Simulation summary

Formula & Case & Theory & Remark & Quadrupole coupling C_Q of ¹⁷O [MHz] \\
\hline
amorphous InGaZnO4 (cooled at 3 K/ps) & O atom (bonded to 2 In and 1 Ga; 1.79 Å from the defect) at an O vacancy holding two H (charge +2; as one H on metal and a hydroxyl; the missing O was bonded to 3 In and 1 Zn; nearest metals In at 2.1 Å, In at 2.1 Å, In at 2.6 Å, Zn at 2.7 Å and Ga at 3.2 Å) & HSE06 on r2SCAN geometries & such values missed their lab check; a learned potential made the glass & 3.45 \\
amorphous 4:2:3 indium-gallium-zinc oxide & O atom (bonded to 3 In and 1 Zn; 2.90 Å from the defect) at interstitial H (charge -1; as H on metal; nearest metals Zn at 1.7 Å, Zn at 1.8 Å, In at 2.4 Å, In at 3.2 Å and Ga at 3.2 Å) & HSE06 on r2SCAN geometries & such values missed their lab check; a learned potential made the glass; usually not the lowest form at this charge; includes a lasting rearrangement of the glass & -1.43 \\
amorphous In-Zn mixed oxide with a molar In-to-Zn ratio of 1:2 & O atom (bonded to 1 In and 3 Zn at 1.99 to 2.15 Å), defect-free, melt-quenched sample 2 & LAK on r2SCAN geometries & such values missed their lab check; a learned potential made the glass & 2.61 \\
amorphous In-Zn mixed oxide with a molar In-to-Zn ratio of 1:5 & O atom (bonded to 1 In and 3 Zn at 1.93 to 2.26 Å), defect-free, melt-quenched sample 1 & HSE06 on r2SCAN geometries & such values missed their lab check; a learned potential made the glass; the sign means little, as η is near 1 & -0.82 \\